Calculated properties

Within GGA-PBEsol, the (11-20) surface plane of Cr2SbTe6 (P-31m) (film thickness 14.0 Å) (remark: not the ground state) is found to have an average distance from each atom to its closest neighbor of 2.638 Å, a slab thickness between the outermost nuclei of 12.83 Å and a separation of the closest pair of atoms of 2.516 Å. ScAuSi (scandium gold silicide) (P-6m2) was studied in r2SCAN+rVV10, where its density of states within about 0.2 eV of the Fermi energy equals 0.300 states/eV per atom. Within GGA-PBEsol, the (010) surface plane of Sn2Si5C (Cm) (film thickness 9.6 Å) is found to have a work function Φ of 4.7 eV. Within DFT-LDA, a sheet of SbSeCl is found to have an electron affinity of 5.1 eV. Within MS0, a film, in (10-10) orientation, of Y-Pt-In-Al compound Y2Pt4InAl (approximately 8 Å thick, with Ag on the outermost Pt sites) is found to have a work function Φ of 3.5 eV. Within EAM (force field), the (110) surface plane of Ti-Co-Al compound TiCoAl (Cmcm) (film thickness 10.9 Å) is found to have a surface energy per unit area of 1.6 J/m^2. Within PBEsol+D3(BJ), Cd2Zn2TeS3 (Cm) is found to have an effective mass of electrons of 0.12 mₑ. The (11-20) surface plane of Sc2AsTe (P6_3/mmc) (film thickness 7.8 Å) was studied in r²SCAN, where its average distance from each atom to its closest neighbor equals 2.687 Å, its slab thickness between the outermost nuclei equals 6.534 Å and its separation of the closest pair of atoms equals 2.610 Å. A sheet of ZrS3 was studied in r²SCAN, where its electron affinity equals 4.8 eV. Within r²SCAN, IrPt5Pd4Si5 (iridium platinum palladium silicide) (C2) (dopants on mutually distant sites) is found to have a lattice constant a of 5.687 Å, a b of 28.27 Å, a lattice parameter c of 5.689 Å and a minimum distance between the two iridium atoms of 5.664 Å. the Pd-Au-In compound Pd3Au2In2 (R-3m) was studied in r²SCAN, where its lattice constant a equals 4.559 Å and its lattice parameter c equals 20.38 Å. The (10-10) surface plane of Y-Pt-Pd-Sn compound Y3PtPd2Sn3 (P-62m) (film thickness 19.3 Å) was studied in r2SCAN+SOC, where its work function Φ equals 3.2 eV. Within OFR2, La3LuCr4C2Si4 (Amm2) (remark: doubtful: it includes the strain energy of another functional's geometry) is found to have a mixing enthalpy with respect to I4/mmm La2Cr2CSi2 and I4/mmm Lu2Cr2CSi2 of 14.86 meV atom⁻¹. Within r2SCAN+D3(BJ), Sc3InO2 (scandium indium oxide) (Pmmn) is found to have a density of states within about 0.4 eV of the Fermi energy of 0.338 states/eV per atom. Within HSE, the (110) surface plane of Co-Pt-Ni compound CoPt5Ni4 (P4/mmm) (film thickness 5.7 Å) is found to have a calculated bandgap energy of 0.0 eV. Within r²SCAN, Hf2Ru6C (hafnium ruthenium carbide) (Fm-3m) is found to have a lattice constant a of 7.965 Å.